{"formula": "elemental silicon-I", "case": "interstitial Cd atom, total spin moment of 1 μB in the +1 charge state and 0 μB in the 0 charge state, with a metastable structure in the 0 charge state", "xc": "HSE06", "remark": "one charge is never the lowest (negative U)", "(0/+1) charge transition level above the VBM [eV]": 0.91, "(0/+1) charge transition level below the CBM [eV]": 0.23}
{"formula": "amorphous mixed oxide of indium, gallium and zinc in the atomic proportions 1:1:4", "case": "O atom (bonded to 1 In, 1 Ga and 1 Zn; 3.44 Å from the defect) at an O vacancy holding one H (charge +1; as H on metal; the missing O was bonded to 1 Ga and 3 Zn; nearest metals Ga at 1.7 Å, Zn at 1.9 Å, Zn at 2.5 Å, Zn at 2.6 Å and Zn at 3.2 Å)", "xc": "HSE06 on r2SCAN geometries", "remark": "such values missed their lab check; a learned potential made the glass; includes a lasting rearrangement of the glass; the sign means little, as η is near 1", "nuclear quadrupole coupling constant C_Q of ¹⁷O [MHz]": 4.73}
{"formula": "Si on the Al site at the coincidence interface between NiAl(110) and Ta-terminated TaN(0001) in the WC structure", "case": "1 solute per 1.51 nm², 13:20 surface unit cell match, twist angle 16.1°, TaN strain 1.5% and -0.6%", "xc": "r²SCAN", "remark": "not checked against measurements; an idealized interface, with no sites tried inside the TaN; the host has moments that may be an artifact; the conductor would break within itself first", "segregation energy at the TaN fracture surface relative to substitutional solute in bulk NiAl (negative if favourable) [eV]": 1.53}
{"formula": "TS3 for Si–N cleavage in SiF3-NHSiH3 (Si3N4 cluster model) by H2F3⁻ in water", "case": "3 further explicit waters, etchant at 1 mol/L, associative path; at this point: Si-O forms", "xc": "ωB97M-V/SMD//B3LYP-D4", "Si–N(leaving group) Wiberg bond index": 0.49, "intrinsic atomic orbital partial charge on the central silicon atom [e]": 2.04, "leaving N atom charge (IAO) [e]": -0.97, "Wiberg index of the developing Si···O bond": 0.04}
{"formula": "Ca2SnGe2", "sg": "#127", "case": "r²SCAN geometry", "xc": "LAK + Boltzmann transport with a constant mean free path", "remark": "the same calculation in r2SCAN missed its lab check", "apparent carrier density 1/(e·abs(⟨R_H⟩)) at 295 K [×10²² cm⁻³]": 4.38, "Hall mobility per nm of mean free path at 295 K [cm²/(V s)]": 0.707}
{"formula": "aqueous [Ru(C3H2O4)(H2O)4]⁺", "case": "octahedral, doublet, ligand bound by 2 carboxyl O; ligand, in any protonation state: malonate", "xc": "B3LYP-D4/C-PCM with no outer waters", "oxygen–hydrogen bond length for the most positive hydrogen [angstrom]": 0.974, "vibrational zero-point energy [kJ/mol]": 414.6, "CN_Ru": 6}
{"formula": "β-Ga2O3", "sg": "C2/m", "case": "Mg on Ga's site, charge +1, spin 1, on the Ga site with 6 O at a mean 2.00 Å, about C1 symmetry, nucleus: Mg with 6 O at 1.99 to 2.15 Å, part of the defect, 2.15 Å from the atom with the most spin", "xc": "HSE06", "remark": "the isotropic part lacks core polarization", "A_iso(²⁵Mg) [MHz]": 1.61, "b(²⁵Mg) = (A∥ − a)/2 [MHz]": 0.12}
{"formula": "gas-phase dissociative electron attachment e⁻ + AlH2(nPr) → AlH(nPr)⁻ + H", "xc": "PBE0-D3(BJ)//ωB97X-D3(BJ)", "remark": "not checked against measurements", "thermodynamic threshold (T = 0 K) [eV]": 2.46}
{"formula": "rearranged form of α-cristobalite SiO2(101) with NH2", "case": "recoil ejection of O from the surface, O bonded to 2 Si atoms of the slab and 2.29 Å lower than the highest atom, initial velocity along the outward normal, 1.63 nm² supercell, T = 0 K", "xc": "r2SCAN molecular dynamics", "remark": "not checked against measurements", "critical recoil energy [eV]": 11.7, "threshold recoil energy normalized to the frozen-atom removal energy": 1.24}
{"formula": "dissociative attachment (e + Pd(PF3) → PF3⁻ + Pd, gas phase)", "xc": "CCSD(T)//ωB97X-D3(BJ)", "remark": "not checked against measurements", "thermodynamic threshold (T = 0 K) [eV]": 2.51}
{"formula": "6-atom gold cluster supported on monolayer HfS2 in the 1T phase", "case": "prior to any reaction with the substrate", "xc": "rev-vdW-DF2", "remark": "the same calculation in r2SCAN+rVV10 missed its lab check; the flat form isn't level", "energy of the heaped or upright form less the flat-lying form [eV]": -0.11}
{"formula": "dissociative electron attachment to gas-phase AlCl2(PH3) producing AlCl2⁻ and PH3", "xc": "CCSD(T)//ωB97X-D3(BJ)", "remark": "not checked against measurements", "thermodynamic threshold (T = 0 K) [eV]": -1.83}
{"formula": "bare m-HfO2(-111) surface", "case": "O atom (bonded to C; 5.3 Å above the adsorbate-free surface's top heavy atom) of intact adsorbed Mo(CO)6, at a coverage of 0.76/nm²", "xc": "r2SCAN ΔSCF on r2SCAN+rVV10 geometries", "remark": "its lab check passed, but had no case like this", "binding energy E_b of the oxygen 1s level with respect to the vacuum level of the surface without adsorbates (calibrated to one measured line) [eV]": 537.88, "binding energy offset of the oxygen 1s photoemission peak from the substrate's own peak [eV]": 2.40, "initial-state contribution to the O 1s core-level shift relative to the substrate peak [eV]": 1.74, "core-hole screening contribution to the O 1s BE shift relative to the substrate signal [eV]": 0.66}
{"formula": "an isolated pair of neutral Ba and Os atoms", "case": "lowest electronic state found, head-on collision, by centre-of-mass energy", "xc": "scalar-relativistic r2SCAN", "remark": "not checked against measurements", "classical turning point at 300 eV [angstrom]": 1.016, "classical turning point at 1000 eV [angstrom]": 0.766, "classical turning point at 3000 eV [angstrom]": 0.565}
{"formula": "clean (100) surface of TiN", "case": "MoF6 adsorbed on a full inhibitor layer of bis(dimethylamino)dimethylsilane (bound by SiMe2(NMe2)2 → SiC4H12N* + C2H6N*; 1.1 per nm²), less one molecule per cell,, A = 1.78 nm² per cell", "xc": "transition-state theory on rev-vdW-DF2//r2SCAN+rVV10", "remark": "not checked against measurements; with estimated vibrations", "Arrhenius activation energy E_a,des for desorption of the intact molecule, T = 400 °C [eV]": 4.43, "log10 of the molecular desorption rate constant in s⁻¹ at 250 °C": -24.9, "log10 of the molecular desorption rate constant in s⁻¹ at 400 °C": -15.4, "log10 of the molecular desorption rate constant in s⁻¹ at 550 °C": -9.4}
{"formula": "gaseous GeH3(NEtMe)", "case": "name: (ethylmethylamino)germane", "xc": "binary-encounter-Bethe (BEB) theory on Hartree-Fock orbitals with an ωB97M-V threshold", "remark": "not checked against measurements", "maximum total ionisation cross section by electron impact [Å²]": 14.8, "energy of the electron-impact ionisation cross-section maximum [eV]": 72}